ordered In0.5Ga0.5AlO3 in Cm by MACE-MPA-0+D3(BJ) (machine-learned potential) => ΔH_f -2.53 eV atom⁻¹
Sb2SeTe2 in R3m by r2SCAN+D4 => effective mass of electrons 0.12 mₑ
HfSn2S6 in C2/m, two-dimensional structure, 2-layer-thick film by PBE+D3(BJ) => CBM depth below vacuum 5.60 eV
ScIn3Te4 in I-42m by MACE-MPA-0 (machine-learned potential) => volume 33.4 A^3/atom
Al3NPAs in P3m1, (11-20) surface plane, d_slab = 5.5 Å by r²SCAN => surface formation energy 0.66 J m-2
Cd3Pr in Fm-3m by GGA-PBE (remark: not the ground state) => B_0 46 GPa
Ta3Fe in Fm-3m by WC => N(E) within ~0.4 eV of E_F 0.803 states/eV per atom
CuPt-type In0.5Al0.5P, (11-20) surface plane, d_slab = 8.1 Å by WC (remark: doubtful: it includes the strain energy of another functional's geometry) => surface formation energy 0.78 J m-2
TiNbRu2 in P4/mmm, (110) surface plane, d_slab = 4.3 Å by GGA-PBEsol => N(E) within ~0.2 eV of E_F 0.851 states/eV per atom
rocksalt RbBr in Fm-3m, S on the Br site, 25% S-doped by HSE06+D3(BJ) (remark: doubtful: the run may have ended in a false, metastable or unconverged electronic or spin state) => theoretical width of the largest electronic gap close to E_F 3.863 eV, theoretical energy of the lowest unoccupied state relative to the highest occupied state 0.000 eV, maximum atom-resolved spin moment 0.567 Bohr magnetons; vs measured: undoped RbBr (rocksalt, Fm-3m): band gap = 7.4 eV
wurtzite AlN in P6_3mc, (11-20) surface plane, d_slab = 6.3 Å by vdW-DF-cx => IP 5.89 eV; vs measured: AlN (P63mc): ionisation energy = 9.5 eV (air-exposed epitaxial film, unchanged after sputter and anneal, synchrotron ARUPS)
kyawthuite (BiSbO4) in C2/c, neutral O vacancy (3-fold site), 36-atom cell, from the pure elements by GGA-PBEsol => formation energy E_f 2.99 eV
B3N2P in P3m1, (11-20) surface plane, d_slab = 6.9 Å by r²SCAN (remark: doubtful: it includes the strain energy of another functional's geometry) => surface formation energy 0.51 J m-2
beta-MoGe2, (110) surface plane, d_slab = 9.4 Å by GGA-PBE => surface formation energy 1.65 J m-2
ordered Sr0.5Ca0.5F2 in P4/mmm, neutral Ca vacancy defect, 48-atom supercell by GGA-PBEsol => avg. 1NN radial relaxation around the defect (+ outward, − inward) 0.256 Å, maximum host-atom displacement 0.267 Å
sphalerite-type CdTe, (110) surface plane, d_slab = 9.4 Å by DFT-LDA => theoretical electronic band gap 1.51 eV; vs measured: bulk CdTe (cubic, F-43m): band gap = 1.44 eV (direct)
ordered CdSe0.5S0.5 in P-4m2, neutral Se vacancy defect (site 2 of 2), 24-atom supercell by GGA-PBEsol => avg. 1NN radial relaxation around the defect (+ outward, − inward) -0.287 Å, maximum host-atom displacement 0.924 Å
Cd2ZnTe3 in P3m1, In on the Zn site, sublattice concentration 1/4 by GGA-PBEsol => energy of substitution 0.75 eV
Mg3La3Tl2Ga in P-6 by GGA-PBE => volume 27.8 A^3/atom
HfMoN2 in P-6m2, (11-20) surface plane, d_slab = 3.6 Å by GGA-PBE => work function φ 3.08 eV
HfCoB in P-62m by GGA-PBEsol => volume 11.5 A^3/atom
BeCd2SSe2 in Imm2, (010) surface plane, d_slab = 18.4 Å by GGA-PBEsol => IP 5.46 eV
C11b TaNi2, (110) surface plane, d_slab = 11.2 Å by GGA-PBEsol => theoretical electronic band gap 0.00 eV
Ga4Al12SiN15 in R3m by GGA-PBEsol => maximum atom-resolved spin moment 0.195 Bohr magnetons